Computed values

1. Ba5Ga5Ge in P-6m2, #187: r²SCAN worst-axis ρ0λ 40.4 ×10⁻¹⁶ Ω m²
2. Mg4CuIn3 in P4/mmm, #123: r²SCAN worst-axis ρ0λ 10.8 ×10⁻¹⁶ Ω m²
3. LaZn2Ga5 in Immm, #71: r²SCAN worst-axis ρ0λ 24.9 ×10⁻¹⁶ Ω m²
4. Sc3TiCo8 in R3m, #160: r²SCAN worst-axis ρ0λ 14.9 ×10⁻¹⁶ Ω m², transport spin polarisation 32 %
5. NbAu8 in I4/mmm, #139: r²SCAN worst-axis ρ0λ 15.9 ×10⁻¹⁶ Ω m²
6. Ca2Pt4AgSb3 in P-4m2, #115: r²SCAN worst-axis ρ0λ 25.5 ×10⁻¹⁶ Ω m²
7. LaW2Ge2C in P4/mmm, #123: r²SCAN worst-axis ρ0λ 26.4 ×10⁻¹⁶ Ω m²
8. V4SnC2As in P-6m2, #187: r²SCAN worst-axis ρ0λ 23.6 ×10⁻¹⁶ Ω m², transport spin polarisation -9 %
9. Ca2Pd4Sb3 in Cmce, #64: r²SCAN worst-axis ρ0λ 30.2 ×10⁻¹⁶ Ω m²
10. DyZn2 in Imma, #74: r²SCAN worst-axis ρ0λ 17.1 ×10⁻¹⁶ Ω m²
11. Ba2RhIrIn4 in Amm2, #38: r²SCAN worst-axis ρ0λ 33.5 ×10⁻¹⁶ Ω m²
12. Ba2Al in I4/mmm: r²SCAN+rVV10 worst-axis ρ0λ 80.2 ×10⁻¹⁶ Ω m²
13. Pd7AgTe2 in I4/mmm: r²SCAN worst-axis ρ0λ 18.6 ×10⁻¹⁶ Ω m²
14. SrRh3Sn2 in P6/mmm, #191: r²SCAN worst-axis ρ0λ 45.4 ×10⁻¹⁶ Ω m²
15. La3MgIn12 in P4/mmm, #123: r²SCAN worst-axis ρ0λ 27.6 ×10⁻¹⁶ Ω m²
16. Fe4Co8Ga3Ge in R-3m, #166: r²SCAN worst-axis ρ0λ 15.4 ×10⁻¹⁶ Ω m², transport spin polarisation 97 %
17. Mg2Co3P in R-3m, #166: r²SCAN worst-axis ρ0λ 33.9 ×10⁻¹⁶ Ω m², transport spin polarisation 67 %
18. Sc2SbO in Pmmn, #59: r²SCAN worst-axis ρ0λ 236 ×10⁻¹⁶ Ω m²
19. Nb3Fe8Cu in R3m, #160: r²SCAN worst-axis ρ0λ 21.6 ×10⁻¹⁶ Ω m², transport spin polarisation 16 %
20. FeIr2Al8 in Immm, #71: r²SCAN worst-axis ρ0λ 50.6 ×10⁻¹⁶ Ω m²
21. Sc3AuC in I4/mcm, #140: r²SCAN worst-axis ρ0λ 28.6 ×10⁻¹⁶ Ω m²
22. LaPt4Zn in Cmmm, #65: r²SCAN worst-axis ρ0λ 16.8 ×10⁻¹⁶ Ω m²
23. FeNi5Zn2 in I4/mmm, #139: r²SCAN worst-axis ρ0λ 33.2 ×10⁻¹⁶ Ω m²
24. Sc6AsP2Te3 in C2/m, #12: r²SCAN worst-axis ρ0λ 56.2 ×10⁻¹⁶ Ω m²